First-principles data

Formula, Symmetry, System, Functional, Remark, Result
amorphous Si36F8O68 representing fluorosilicate glass (SiOF) with 7 at.% F, -, "reaction Si-F + HBr → Si-Br + HF of one molecule with one Si-F bond, at one 1.57 Å bond picked as typical, with the attacked Si bonded to 1 F and 3 O, and the leaving F to 1 Si", r2SCAN on r2SCAN+rVV10 geometries, "barely checked against measurements; the glass is a bond-switching model; probably about 0.2 eV too low, to judge by coupled cluster on molecules", ΔE‡ (relative to the separated gas molecule and glass) 1.97 eV; energy barrier relative to the most stable pre-reaction complex at the bond 2.06 eV
gas-phase dissociative ionization e⁻ + TiCl3(NEtMe) → TiCl3⁺ + NEtMe + 2 e⁻, -, -, PBE0-D3(BJ)//ωB97X-D3(BJ), not checked against measurements, thermochemical onset at 0 K 11.97 eV
gas-phase reaction GaMe2(NHiPr) → GaHMe2 + HN=CMe2, -, -, ωB97M(2)//PBE0-D3(BJ), not checked against measurements, "HTS − H_reactants at 298 K, single step 140.8 kJ/mol"
In_Mo in free-standing monolayer 2H-MoSe2, -, -, DFT-HSE06, not checked against measurements, formation energy when neutral (from solid In and bcc Mo) 4.50 eV
amorphous Al2O3 with 7.2 OH per nm², -, "reaction [C6H5N]H* + MoCp2H2 → [C6H5N]MoH(C5H5)2* + H2 (MoCp2H2 = bis(cyclopentadienyl)dihydridomolybdenum) at a full inhibitor layer of aniline (bound by aniline + OH* → C6H6N* + H2O; 4.5 per nm²), 1.11 nm² cell", r2SCAN+rVV10, "not checked against measurements; from a constrained structure, not a true saddle; one patch of a glass that a learned potential made; the slab has a lower form", ΔETS (vs. separated reactants) 5.94 eV; Ea from the adsorbed state 6.45 eV
the reaction SiCl2SiCl3* → SiCl3* + SiCl2* on Si-terminated NiSi2(111), -, -, optB88-vdW//rev-vdW-DF2, the same calculation in rev-vdW-DF2 missed its lab check; further bonds break past the saddle, reaction barrier measured from the adsorbed reactant 0.57 eV
formation of MoO(SiH3O)(SiH3)Br2 from MoO2Br2 and Si2H6 via gas-phase addition, -, -, transition-state theory with Eckart tunneling on CCSD(T)//ωB97X-D3(BJ), "not checked against measurements; may be far slower at low pressure; its basis overbinds saddles with such heavy atoms, so the barrier is probably too low", log10 of the high-pressure-limit rate constant (cm³ molecule⁻¹ s⁻¹) at 100 °C -35.3; log10 of the high-pressure-limit rate constant (cm³ molecule⁻¹ s⁻¹) at 200 °C -31.0; log10 of the high-pressure-limit rate constant (cm³ molecule⁻¹ s⁻¹) at 300 °C -28.2; log10 of the high-pressure-limit rate constant (cm³ molecule⁻¹ s⁻¹) at 400 °C -26.2
non-crystalline Ga-Zn oxide of metal composition Ga:Zn = 1:2, -, "H atom (neighbours Zn at 1.85 Å (which has 4 O), Zn at 1.86 Å (4 O); nearest O at 2.37 and 2.47 Å) with the most spin in its sphere at interstitial H (charge 0; as H on metal; nearest metals Zn at 1.9 Å, Zn at 1.9 Å, Zn at 2.8 Å, Ga at 2.9 Å and Ga at 3.4 Å)", DFT-r2SCAN, a learned potential made the glass; the structure isn't a minimum in HSE06; this form is never the stable one in HSE06, Ns↑ − Ns↓ in the atom's PAW sphere 0.236 electrons
InGaZnO4 (amorphous), -, "Ga atom (with a share of the trapped electrons; neighbours O at 1.86, 1.86 and 1.94 Å; nearest metal Ga at 2.46 Å; 3.51 Å from the defect) at an O vacancy holding one H (charge -1; as H on metal; the missing O was bonded to 2 In and 2 Zn; nearest metals In at 2.0 Å, Zn at 2.0 Å, In at 2.5 Å, Zn at 2.8 Å and Ga at 3.6 Å)", r2SCAN ΔSCF, "not checked against measurements; a learned potential made the glass; it may ionize in a larger cell; metals trap two of the electrons, and in HSE06 such forms are almost never as stable as charge +1; without the cell's charged background, about 0.2 eV higher per unit of positive charge", core-electron binding energy shift ΔCEBE of Ga 2p from the Ga mean in the defect-free film -1.06 eV
Mo, Im-3m, "Cu on Mo's site at the 1/2⟨111⟩ edge dislocation, Burgers vector 1/2⟨111⟩, line along ⟨112⟩, glide plane (110), one defect per 7.7 Å of line", r2SCAN on PBEsol geometries, this method missed its lab check in other metals, "segregation energy to the dislocation, sign chosen so that positive means attraction 1.23 eV"
gaseous BHI2⁺, -, "doublet, rearranged, cation of: diiodoborane", ωB97X-D3(BJ), -, "ω_harm (mode 1 of 6, numbered by increasing wavenumber) 134 cm^-1; ω_harm (mode 2 of 6, numbered by increasing wavenumber) 578 cm^-1; ω_harm (mode 3 of 6, numbered by increasing wavenumber) 617 cm^-1; ω_harm (mode 4 of 6, numbered by increasing wavenumber) 675 cm^-1; ω_harm (mode 5 of 6, numbered by increasing wavenumber) 863 cm^-1; ω_harm (mode 6 of 6, numbered by increasing wavenumber) 2804 cm^-1"
"O vacancy with 2 neighboring O replaced by 2 N, near the a-HfO2/a-InGaZn4O7 interface", -, 0.6 Å into the amorphous InGaZn4O7 from interface 1, HISS, one site in one model; one charge is only metastable; the glass itself may hold the carrier; the same calculation in HSE06 missed its lab check, "trap energy ET − EV for the -1/-2 transition, with respect to the a-InGaZn4O7 valence band 3.63 eV"
the gas-phase dissociative ionization e⁻ + MoO2Cl(OEt) → MoOCl(OEt)⁺ + O + 2 e⁻, -, -, PBE0-D3(BJ)//ωB97X-D3(BJ), not checked against measurements, thermochemical onset at 0 K 14.18 eV
the gas-phase ligand exchange SiHCl3 + Si2H6 → SiH2Cl2 + SiH3SiH2Cl, -, -, CCSD(T)//ωB97X-D3(BJ), not checked against measurements, enthalpy of reaction at 298 K 8.7 kJ/mol
the gas-phase dissociation RuF(CO)2⁺ → RuF(CO) + CO⁺, -, -, ωB97M-V//ωB97X-D3(BJ), not checked against measurements; a ground state's spin is unsure, 0 K dissociation energy 7.31 eV
a-WO3 with 4.1 OH/nm² (W native oxide model), -, "reaction MoCl5 → MoCl4* + Cl* at a full inhibitor layer of (dimethylamino)trimethylsilane (bound by SiMe3(NMe2) + H* → SiC3H9* + C2H7N; 2.7 per nm²), 1.46 nm² cell", optB88-vdW//r2SCAN+rVV10, "not checked against measurements; a surface atom is drawn up, over an unknown barrier; one patch of a glass that a learned potential made", "ΔE, separated reactants → adsorbed products -0.39 eV"